First-principles data

Zr₆CuTe₂ in P31m | DFT-HSE06 | mean density of states in a window of roughly ±0.4 eV centred on E_F 0.461 states/eV per atom
Mo₃Si₄ in I4/mmm, neutral Si vacancy (10-fold site), 35-site supercell | r²SCAN+SOC | mean density of states in a window of roughly ±0.4 eV centred on E_F 0.311 states/eV per atom
MgAu2Zn5 in C2/m | BEEF-vdW | mean density of states in a window of roughly ±0.4 eV centred on E_F 0.275 states/eV per atom
Sr₂Cu₄GeP₃ in P4̄m2 | DFT-HSE06 | mean density of states in a window of roughly ±0.4 eV centred on E_F 0.237 states/eV per atom
RuIr6Ga in P4/mmm, Ag substituting for Ru, 1 in 4 | DFT-r2SCAN | mean density of states in a window of roughly ±0.4 eV centred on E_F 0.760 states/eV per atom
HfTa₂WC₄ in Cm | rVV10 | mean density of states in a window of roughly ±0.4 eV centred on E_F 0.322 states/eV per atom
YPo in Fm3̄m, Bi substituting for Po, 12.5% Bi-doped | DFT-r2SCAN | mean density of states in a window of roughly ±0.4 eV centred on E_F 0.609 states/eV per atom
YAuBi₂ in P4/mmm | vdW-DF2 | mean density of states in a window of roughly ±0.4 eV centred on E_F 0.509 states/eV per atom
In₃S₄ in I4₁/amd | rev-vdW-DF2 | mean density of states in a window of roughly ±0.4 eV centred on E_F 0.329 states/eV per atom
V2W2CN3 in Fmm2 | AM05 | mean density of states in a window of roughly ±0.4 eV centred on E_F 0.307 states/eV per atom
LaRuIn₅ in P4/mmm, neutral interstitial Ru, 28-site supercell | optB88-vdW | mean density of states in a window of roughly ±0.4 eV centred on E_F 0.474 states/eV per atom
Ba₄Zn₄N in I4/mmm, Sr substituting for Ba, 1 in every 16 substituted | DFT-PBEsol | mean density of states in a window of roughly ±0.4 eV centred on E_F 0.696 states/eV per atom